DFT results

| Formula | Symmetry | Theory | Result | measured |
|---|---|---|---|---|
| LaAuZn₂Al | Imm2, no. 44 | PET-OMat-S (machine-learned potential) | shear modulus (Hill average) 23.35 GPa; Young's modulus (Hill average) 63.57 GPa; Poisson's ratio (Hill average) 0.361; longitudinal speed of sound in a polycrystal 3.675 km/s; transverse speed of sound in a polycrystal 1.714 km/s; elastic Debye temperature 209.5 K | - |
| Li3BiS4 | I-42m | PET-MAD-S 1.6 (machine-learned potential) | shear modulus (Hill average) 13.08 GPa; Young's modulus (Hill average) 34.31 GPa; elastic constant C11 38.11 GPa; elastic constant C12 25.81 GPa; elastic constant C13 25.96 GPa; elastic constant C33 42.03 GPa | - |
| SnPb4Se2Te3 | R3m | PET-MAD-S 1.6 (machine-learned potential) | shear modulus (Hill average) 20.97 GPa; Young's modulus (Hill average) 53.78 GPa; Poisson's ratio (Hill average) 0.282; longitudinal speed of sound in a polycrystal 3.010 km/s; transverse speed of sound in a polycrystal 1.659 km/s; elastic Debye temperature 172.6 K | - |
| ReIn | P6/mmm | SevenNet-0 (machine-learned potential) | shear modulus (Hill average) 13.51 GPa; Young's modulus (Hill average) 39.23 GPa; elastic constant C11 170.7 GPa; elastic constant C12 163.1 GPa; elastic constant C13 93.70 GPa; elastic constant C33 185.3 GPa | - |
| cubic HgF₂ | - | DFT-PBEsol | shear modulus (Hill average) 13.85 GPa; Young's modulus (Hill average) 39.74 GPa; elastic constant C11 151.7 GPa; elastic constant C12 76.63 GPa; elastic constant C44 6.02 GPa | - |
| HfTa₃P₄ | Pm3̄m, no. 221 | DFT-HSE06 | shear modulus (Hill average) 104.6 GPa; Young's modulus (Hill average) 265.0 GPa; elastic constant C11 487.7 GPa; elastic constant C12 40.47 GPa; elastic constant C44 59.40 GPa; Poisson's ratio (Hill average) 0.267 | - |
| Ti₂AlSi | P4/mmm, no. 123 | MACE-MPA-0 (machine-learned potential) | shear modulus (Hill average) 64.62 GPa; Young's modulus (Hill average) 167.8 GPa; elastic constant C11 174.5 GPa; elastic constant C12 110.7 GPa; elastic constant C13 119.6 GPa; elastic constant C33 206.2 GPa | - |
| WTa₂Pt | P4/mmm, no. 123 | PET-OMAD-S (machine-learned potential) | shear modulus (Hill average) 75.32 GPa; Young's modulus (Hill average) 205.2 GPa; elastic constant C11 351.5 GPa; elastic constant C12 161.7 GPa; elastic constant C13 225.9 GPa; elastic constant C33 310.5 GPa | - |
| Cs₂Ag₂ZrS₃Se | P1, no. 1 | DFT-PBEsol | shear modulus (Hill average) 14.99 GPa; Young's modulus (Hill average) 37.78 GPa; Poisson's ratio (Hill average) 0.260; longitudinal speed of sound in a polycrystal 3.093 km/s; transverse speed of sound in a polycrystal 1.761 km/s | - |
| Ca₂CN₂BrI | Cm, no. 8 | PET-MAD-S 1.6 (machine-learned potential) | shear modulus (Hill average) 12.03 GPa; Young's modulus (Hill average) 29.79 GPa; Poisson's ratio (Hill average) 0.238; longitudinal speed of sound in a polycrystal 3.236 km/s; transverse speed of sound in a polycrystal 1.898 km/s; elastic Debye temperature 219.6 K | - |
| Hg₃ZnS₂Te₂ | Pmm2, no. 25 | DFT-PBEsol | shear modulus (Hill average) 16.02 GPa; Young's modulus (Hill average) 43.61 GPa; Poisson's ratio (Hill average) 0.361; longitudinal speed of sound in a polycrystal 3.175 km/s; transverse speed of sound in a polycrystal 1.480 km/s; elastic Debye temperature 163.4 K | - |
| HfAuAl | F4̄3m, no. 216 | DFT-PBEsol | shear modulus (Hill average) 62.67 GPa; Young's modulus (Hill average) 162.8 GPa; elastic constant C11 199.5 GPa; elastic constant C12 102.2 GPa; elastic constant C44 74.23 GPa | - |
| Cd2Zn2S3Te | R3m | DFT-PBEsol | shear modulus (Hill average) 18.24 GPa; Young's modulus (Hill average) 49.58 GPa; elastic constant C11 85.60 GPa; elastic constant C12 42.84 GPa; elastic constant C13 40.07 GPa; elastic constant C33 114.0 GPa | - |
| Co2VSi3 | P-4m2 | PET-OMat-S (machine-learned potential) | shear modulus (Hill average) 62.90 GPa; Young's modulus (Hill average) 167.3 GPa; elastic constant C11 262.7 GPa; elastic constant C12 105.9 GPa; elastic constant C13 125.8 GPa; elastic constant C33 236.7 GPa | - |
| In₇As₂Sb₅ | R3m, no. 160 | DFT-r2SCAN | shear modulus (Hill average) 22.92 GPa; Young's modulus (Hill average) 59.05 GPa; elastic constant C11 80.83 GPa; elastic constant C12 31.85 GPa; elastic constant C13 26.25 GPa; elastic constant C33 87.81 GPa | - |
| Sc₂YGaN₄ | C2/m, no. 12 | PET-OMat-S (machine-learned potential) | shear modulus (Hill average) 103.0 GPa; Young's modulus (Hill average) 258.2 GPa; Poisson's ratio (Hill average) 0.253; longitudinal speed of sound in a polycrystal 7.699 km/s; transverse speed of sound in a polycrystal 4.427 km/s; elastic Debye temperature 638.9 K | - |
| ZnIn2Se4 | P-42m | PET-OMAD-S (machine-learned potential) | shear modulus (Hill average) 19.14 GPa; Young's modulus (Hill average) 49.11 GPa; elastic constant C11 52.99 GPa; elastic constant C12 29.32 GPa; elastic constant C13 30.73 GPa; elastic constant C33 51.65 GPa | - |
| Au₂GeS₃ | Cc, no. 9 | MACE-MPA-0 (machine-learned potential) | shear modulus (Hill average) 8.48 GPa; Young's modulus (Hill average) 22.54 GPa; Poisson's ratio (Hill average) 0.329; longitudinal speed of sound in a polycrystal 2.283 km/s; transverse speed of sound in a polycrystal 1.153 km/s; elastic Debye temperature 132.7 K | - |
| TiCu | Pmma | MACE-MPA-0 (machine-learned potential) | shear modulus (Hill average) 29.76 GPa; Young's modulus (Hill average) 82.49 GPa; Poisson's ratio (Hill average) 0.386; longitudinal speed of sound in a polycrystal 4.997 km/s; transverse speed of sound in a polycrystal 2.153 km/s; elastic Debye temperature 297.6 K | Cu0.5Ti0.5 (alloy, amorphous): Debye temperature = 326 K (calorimetric, melt-spun ribbon, from low-temperature T^3 term, pulse calorimetry); TiCu (amorphous): Young's modulus = 96.7 GPa (293 K), Poisson's ratio = 0.36 (293 K) |
| Cu₂HgSiSSe₃ | Cm, no. 8 | PET-OMAD-S (machine-learned potential) | shear modulus (Hill average) 23.15 GPa; Young's modulus (Hill average) 62.47 GPa; Poisson's ratio (Hill average) 0.349; longitudinal speed of sound in a polycrystal 4.035 km/s; transverse speed of sound in a polycrystal 1.943 km/s; elastic Debye temperature 235.2 K | - |
| Li4Mg2Cd2Bi3Sb | Fmm2 | DFT-PBEsol | shear modulus (Hill average) 20.99 GPa; Young's modulus (Hill average) 52.78 GPa; highest zone-centre vibration of the computed cell 302.7 cm⁻¹; energy of mixing from Li2MgCdBi2 and Li2MgCdSb2 in the P-4m2 structure 1.816 meV/atom; Poisson's ratio (Hill average) 0.257; longitudinal speed of sound in a polycrystal 3.353 km/s | - |
| V₃Mn₆Al₂Ga | Immm, no. 71 | SevenNet-0 (machine-learned potential) | shear modulus (Hill average) 33.00 GPa; Young's modulus (Hill average) 92.74 GPa; highest zone-centre vibration of the computed cell 330.3 cm⁻¹; energy of mixing from VMn2Ga and VMn2Al in the Fm-3m structure -6.474 meV/atom; Poisson's ratio (Hill average) 0.405; longitudinal speed of sound in a polycrystal 5.513 km/s | - |
| Rb₂AuCuS₂ | C2/m, no. 12 | DFT-PBEsol | shear modulus (Hill average) 7.33 GPa; Young's modulus (Hill average) 19.35 GPa; Poisson's ratio (Hill average) 0.320; longitudinal speed of sound in a polycrystal 2.509 km/s; transverse speed of sound in a polycrystal 1.291 km/s | - |
| Zr₂TiAuN | P4/mmm, no. 123 | MACE-MPA-0 (machine-learned potential) | shear modulus (Hill average) 61.58 GPa; Young's modulus (Hill average) 160.9 GPa; elastic constant C11 237.9 GPa; elastic constant C12 78.28 GPa; elastic constant C13 99.30 GPa; elastic constant C33 217.0 GPa | - |